First-principles data

Task: estimate the hybrid DFT (HSE06) result for a vacancy–oxygen defect pair (Vac_Si–O_i) in β-trisilicon tetranitride [P6_3/m] (remark: v_Si–O_i(0) can rearrange into a lower defect; v_Si–O_i can rearrange into a lower defect).
Answer: total magnetic moment in charge state 0 2 μB

Q: What does r2SCAN with HSE06 band edges give for P on C's site in 2H-SiC [P63mc] (in the growth that favours it most) (remark: further charges may be stable)?
A: The E_form (EF at midgap) is 1.67 eV.

Task: estimate the r2SCAN+rVV10 result for C6H18HgMnN4Sb2Se5 [P-1].
Answer: exfoliation energy (E_exf) 18.9 meV Å⁻², energy cost per atom of exfoliating a layer 20 meV/atom, monolayer ionization energy 3.84 eV and monolayer electron affinity 2.20 eV

Q: What does r2SCAN+U give for the VMnBiO5(100) surface [P-1] (BiO termination above O)?
A: The Bi surface-atom displacement along the outward normal, referenced to the slab center is -0.10 Å and the O surface-atom displacement along the outward normal, referenced to the slab center is -0.07 Å.

Q: What does DFT (r2SCAN) give for the AlLa4Si3(010) surface [Pmm2] (La2AlSi termination above La2Si2 and, on the other side, La2Si2 termination above La2AlSi)?
A: The surface energy averaged over both terminations is 1.21 J/m2 and the mean direction-averaged surface stress (tensile positive) is 1.1 N/m.

Q: What does DFT (r2SCAN) give for the random-alloy phase of Y6W0.25Te0.75O12 [R-3]?
A: The E_f is -3.5 eV/atom.

Q: What does DFT (r2SCAN) give for the CuYS2(001) surface [P2_12_12_1] (S termination above YCu, from the bulk band edges)?
A: The EA is 4.3 eV.

Task: estimate the r2SCAN with HSE06 band edges result for nitrogen on the silicon site (N_Si) in β-NaFeO2-type magnesium silicon nitride (growth conditions most conducive to defect formation).
Answer: E_form (EF at midgap) 8.12 eV